* HfZrRu2Sb2 (space group R3m), (11-20) surface, 6.6 Å film: PBEsol (remark: doubtful: the cell's symmetry or starting geometry may have kept it from a lower structure) D(E) averaged from about 0.2 eV below to about 0.2 eV above EF 1.183 states/eV per atom
* Ti2CN (space group R-3m), (11-20) surface, 4.5 Å film: r2SCAN+D3(BJ)-ATM D(E) averaged from about 0.2 eV below to about 0.2 eV above EF 0.368 states/eV per atom
* NbPt2 (001) (space group No. 71), 8.5 Å slab: LDA D(E) averaged from about 0.2 eV below to about 0.2 eV above EF 1.092 states/eV per atom
* HfVS4 (space group C2/m), sheet, 1 layer: PBEsol D(E) averaged from about 0.2 eV below to about 0.2 eV above EF 0.489 states/eV per atom, spin polarisation of the electronic states near the Fermi level 85.42 %, largest local magnetic moment (spin contribution) 1.005 Bohr magnetons
* Ni3In2Sb2 (space group Cm): LDA D(E) averaged from about 0.2 eV below to about 0.2 eV above EF 0.471 states/eV per atom
* ZrTi2N3 (001) (space group No. 71), 4.6 Å slab: r2SCAN D(E) averaged from about 0.2 eV below to about 0.2 eV above EF 0.494 states/eV per atom
* B1 ZrN (001), 15.9 Å slab: r2SCAN D(E) averaged from about 0.2 eV below to about 0.2 eV above EF 0.338 states/eV per atom
* HfB2, film with its surfaces parallel to the (11-20) planes, thickness ≈ 8 Å, Sc substituted for the outermost Hf: rev-vdW-DF2 D(E) averaged from about 0.2 eV below to about 0.2 eV above EF 0.386 states/eV per atom
* MgAl5 (space group No. 12): PBE+D3 D(E) averaged from about 0.2 eV below to about 0.2 eV above EF 0.369 states/eV per atom
* Ni2TlS2 (100) (space group No. 139), 7.4 Å slab: PBE D(E) averaged from about 0.2 eV below to about 0.2 eV above EF 0.973 states/eV per atom
* In2GaTe4 (space group No. 156), 2D sheet, thickness of 2 layers: r2SCAN D(E) averaged from about 0.2 eV below to about 0.2 eV above EF 0.482 states/eV per atom
* beta-FeB (001) (space group No. 62), 7.9 Å slab: revPBE D(E) averaged from about 0.2 eV below to about 0.2 eV above EF 0.629 states/eV per atom, spin polarisation of the electronic states near the Fermi level -35.40 %, largest local magnetic moment (spin contribution) 1.963 Bohr magnetons
* Fe2PtNi (space group Pmmm): PBEsol D(E) averaged from about 0.2 eV below to about 0.2 eV above EF 0.631 states/eV per atom, Fermi-surface average of vF 4.088 10⁵ m/s, spin polarisation of the electronic states near the Fermi level -41.41 %, modulus of rigidity (Hill average) 100.4 GPa, Hill-averaged Young's modulus 262.1 GPa, largest local magnetic moment (spin contribution) 2.688 Bohr magnetons
* ZnSiTe3 (space group No. 160): rev-vdW-DF2 D(E) averaged from about 0.2 eV below to about 0.2 eV above EF 0.496 states/eV per atom
* ScInN2, film with its surfaces parallel to the (11-20) planes, ~8 Å thick ({110} of the parent cubic lattice), outermost N replaced by P: rev-vdW-DF2 (remark: doubtful: this method may have relaxed the cell to another structure than the given one) D(E) averaged from about 0.2 eV below to about 0.2 eV above EF 0.354 states/eV per atom
* B2 CoGa (space group No. 221): MS2 D(E) averaged from about 0.2 eV below to about 0.2 eV above EF 0.515 states/eV per atom, Fermi-surface average of vF 2.341 10⁵ m/s